Formula & Symmetry & System & Theory & Remark & Theoretical VBM–CBM gap [eV] & expt. \\
\hline
hexagonal Hf3IrAu2Al3 intermetallic & P-62m, #189 & at 8 GPa & vdW-DF-C09 & - & 0.0 & - \\
Hg3S2Se & R3m & - & DFT (LDA) & - & 0.0 & - \\
cubic MgLa3Fe intermetallic & Pm-3m, #221 & - & DFT (LDA) & - & 0.0 & - \\
tetragonal Al2SSe2 & I4_1md, #109 & uniaxial [110] strain of -1.2% & rSCAN & - & 3.1 & - \\
monoclinic C18H14N2S4 & P2_1/c, #14 & (100) plane strained biaxially by -0.5% & DD-r²SCANH & - & 3.9 & - \\
tetragonal UAsTe & I4/mmm, #139 & - & PBEsol+SOC & doubtful & 0.0 & band gap 0 eV (UGeTe type, metallic, no gap) \\
NaSbO3 & Cmcm & +1% uniaxial strain along [010] & HSE06@PBE & - & 2.4 & unstrained NaSbO3 (ilmenite, R-3): band gap 3.6 eV \\
orthorhombic lead zirconium tin oxide Pb2ZrSnO6 & Pmm2, #25 & (001) plane strained biaxially by +2% & GW (G0W0@r²SCAN) & - & 3.4 & - \\
Zr2Hf2PtSe10 & P3m1 & - & hybrid DFT (HSE06) & - & 0.7 & - \\
Nb5In3 & Cmmm & on the lattice of Hf5In3 & hybrid DFT (HSE06) & - & 0.0 & - \\
monoclinic Ag9Cu intermetallic & C2/m, #12 & at 8 GPa & DFT (r2SCAN) & - & 0.0 & - \\
monoclinic C6Cl2N4S2 & P2_1/c, #14 & at 2 GPa & DD-RSH-CAM & - & 2.5 & - \\
triclinic C9H4Cl3IO & P-1, #2 & at 6 GPa & optB86b-vdW & - & 2.9 & - \\
orthorhombic Ca2RuCoSn4 intermetallic & Amm2, #38 & (001) plane strained biaxially by +1.5% & DFT (r2SCAN) & - & 0.0 & - \\
tetragonal barium tungstate & - & uniaxial [001] strain of -1.2% & GW (G0W0@r²SCAN) & - & 7.2 & - \\
V4CrMn & P4/mmm & - & hybrid DFT (HSE06) & - & 0.0 & - \\
NaAu2As & Cmcm & - & hybrid DFT (HSE06) & - & 0.3 & - \\
tetragonal MnCoPd2Cu8 intermetallic & I4mm, #107 & in the unit cell of MnCoPd2Ni8 & DFT (r2SCAN) & - & 0.0 & - \\
tetragonal barium calcium technetium oxide Ba2CaTcO6 & I4/m, #87 & - & AM05 & - & 0.0 & - \\
NiSi & Pmmn & - & WC & - & 0.0 & NiSi (Pnma): band gap 0 eV (metallic, no gap) \\
La2Ni2O7 & Fd-3m & - & HISS & - & 1.8 & - \\
rhombohedral KAsSeTe & R3m, #160 & - & DFT (r2SCAN) & - & 1.1 & - \\
Pb3Cu2SSe4 & R3m & - & DFT (r2SCAN) & - & 0.0 & - \\
orthorhombic In5As2Sb3 & Imm2, #44 & - & DFT (PBEsol) & - & 0.0 & InAs0.4Sb0.6 (alloy, F-43m): optical gap 0.1 eV (298 K, approximate composition of gap minimum; may be raised by Moss-Burstein shift, optical absorption) \\